Computed values

Task: estimate the RPBE//r2SCAN+rVV10 result for the ligand transfer F* + AlCl(CH3)2 → Cl* + AlF(CH3)2, which hands Cl to a top Zr atom (originally bonded to 6 F) on (100) crystal plane of beta-phase ZrF4, as a surface (1.54 nm² cell) (remark: not checked against measurements).
Answer: energy of the most strongly bound state found (relative to the separated reactants) -0.42 eV and reaction energy (from the most strongly bound state found to the separated products) 0.60 eV

Task: estimate the rev-vdW-DF2//r2SCAN+rVV10 result for the ligand transfer F* + SiHCl(CH3)2 → Cl* + SiHF(CH3)2, which hands Cl to a top Al atom (originally bonded to 5 F) on AlF3 in the amorphous phase (1.39 nm² cell) (remark: not checked against measurements; one site of one small amorphous model).
Answer: energy of the most strongly bound state found (relative to the separated reactants) -1.35 eV and reaction energy (from the most strongly bound state found to the separated products) 1.31 eV

Q: What does RPBE//r2SCAN+rVV10 give for the ligand transfer F* + SiHCl(CH3)2 → Cl* + SiHF(CH3)2, which hands Cl to a top La atom (originally bonded to 9 F) on LaF3(0001) (1.33 nm² cell) (remark: not checked against measurements)?
A: The energy of the most strongly bound state found (relative to the separated reactants) is -0.17 eV and the reaction energy (from the most strongly bound state found to the separated products) is -0.10 eV.

Task: estimate the rev-vdW-DF2//r2SCAN+rVV10 result for the ligand transfer F* + Hacac → acac* + HF, which hands acac to a top In atom (originally bonded to 3 O and 3 F) on surface-fluorinated bixbyite In2O3(111) (F coverage: 3.4 atoms/nm²) (1.78 nm² cell) (remark: not checked against measurements).
Answer: energy of the most strongly bound state found (relative to the separated reactants) -1.08 eV

Task: estimate the ωB97M-V//r2SCAN+rVV10 result for the ligand transfer F* + HCl → Cl* + HF, which hands Cl to a top Ga atom (originally bonded to 5 F) on GaF3(01-12) at its fivefold site (2.01 nm² cell) (remark: not checked against measurements).
Answer: energy of the most strongly bound state found (relative to the separated reactants) -1.58 eV

Task: estimate the HSE06-D3(BJ)//r2SCAN+rVV10 result for the ligand transfer F* + Hhfac → hfac* + HF, which hands hfac to a top Ga atom (originally bonded to 3 F and 2 O) on fluorinated β-Ga2O3(010), θ(F) = 11.6 nm⁻² (1.37 nm² cell) (remark: not checked against measurements; the surface is metastable, as it has a lower form).
Answer: energy of the most strongly bound state found (relative to the separated reactants) -1.93 eV and reaction energy (from the most strongly bound state found to the separated products) 1.00 eV

Task: estimate the RPBE//r2SCAN+rVV10 result for the ligand transfer F* + Ga(CH3)3 → CH3* + GaF(CH3)2, which hands CH3 to a top Zn atom (originally bonded to 4 F and 1 O) on fluorinated wurtzite ZnO(10-10), with 11.9 F per nm² (1.34 nm² cell) (remark: not checked against measurements; the surface is metastable, as it has a lower form).
Answer: energy of the most strongly bound state found (relative to the separated reactants) 0.13 eV and reaction energy (from the most strongly bound state found to the separated products) 0.21 eV

Task: estimate the rev-vdW-DF2//r2SCAN+rVV10 result for the ligand transfer F* + AlCl(CH3)2 → Cl* + AlF(CH3)2, which hands Cl to a top Ni atom (originally bonded to 5 F) on NiF2(110) (1.20 nm² cell) (remark: not checked against measurements).
Answer: energy of the most strongly bound state found (relative to the separated reactants) -2.61 eV

Q: What does r2SCAN+rVV10 give for the ligand transfer F* + TiCl4 → Cl* + TiFCl3, which hands Cl to a top Ga atom (originally bonded to 3 N and 3 F) on GaN (0001) slab carrying 0.75 F per top Ga (1.40 nm² cell) (remark: not checked against measurements; the polar slab has an unscreened field)?
A: The energy of the most strongly bound state found (relative to the separated reactants) is -3.34 eV.

Q: What does rev-vdW-DF2//r2SCAN+rVV10 give for the ligand transfer F* + Zn(C2H5)2 → C2H5* + ZnF(C2H5), which hands C2H5 to a top Al atom (originally bonded to 2 O and 2 F) on fluorinated α-Al2O3(0001), with 10.2 F per nm² (1.37 nm² cell) (remark: not checked against measurements; the starting site has a lower form)?
A: The energy of the most strongly bound state found (relative to the separated reactants) is -1.23 eV and the reaction energy (from the most strongly bound state found to the separated products) is 1.60 eV.

Q: What does r2SCAN+rVV10 give for the ligand transfer F* + AlCl(CH3)2 → Cl* + AlF(CH3)2, which hands Cl to a top Mg atom (originally bonded to 5 F) on MgF2(110) (1.58 nm² cell) (remark: not checked against measurements)?
A: The energy of the most strongly bound state found (relative to the separated reactants) is -2.16 eV.

Task: estimate the rev-vdW-DF2//r2SCAN+rVV10 result for the ligand transfer F* + BBr3 → Br* + BFBr2, which hands Br to a top Hf atom (originally bonded to 5 F and 1 O) on am-HfO2 with 6.7 F per nm² of surface (1.19 nm² cell) (remark: not checked against measurements; one patch of a glass that a learned potential made; the surface is metastable, as it has a lower form).
Answer: energy of the most strongly bound state found (relative to the separated reactants) -1.52 eV and reaction energy (from the most strongly bound state found to the separated products) 1.16 eV

Q: What does r2SCAN+rVV10 give for the ligand transfer F* + SiCl(CH3)3 → Cl* + SiF(CH3)3, which hands Cl to a top In atom (originally bonded to 6 F) on InF3(01-12) (1.17 nm² cell) (remark: not checked against measurements)?
A: The energy of the most strongly bound state found (relative to the separated reactants) is -1.44 eV and the reaction energy (from the most strongly bound state found to the separated products) is 0.73 eV.

Task: estimate the ωB97M-V//r2SCAN+rVV10 result for the ligand transfer F* + Al(C2H5)3 → C2H5* + AlF(C2H5)2, which hands C2H5 to a top Al atom (originally bonded to 4 F and 2 O) on AlOF in the amorphous phase (1.39 nm² cell) (remark: not checked against measurements; one site of one small amorphous model; the starting site has a lower form).
Answer: energy of the most strongly bound state found (relative to the separated reactants) -2.28 eV and reaction energy (from the most strongly bound state found to the separated products) 2.03 eV

Q: What does rev-vdW-DF2//r2SCAN+rVV10 give for the ligand transfer F* + AlCl(CH3)2 → Cl* + AlF(CH3)2, which hands Cl to a top Sc atom (originally bonded to 5 F; already with 1 Cl in place of as many F) on ScF3(100) slab at its fivefold-coordinated site (1.62 nm² cell) (remark: not checked against measurements)?
A: The energy of the most strongly bound state found (relative to the separated reactants) is -2.08 eV.

Q: What does rev-vdW-DF2//r2SCAN+rVV10 give for the ligand transfer F* + Sn(acac)2 → acac* + SnF(acac), which hands acac to the added Zn atom (originally bonded to 5 F) on ZnF2(110) with a single ZnF2 unit added (1.65 nm² cell) (remark: not checked against measurements)?
A: The energy of the most strongly bound state found (relative to the separated reactants) is -2.67 eV and the reaction energy (from the most strongly bound state found to the separated products) is 1.58 eV.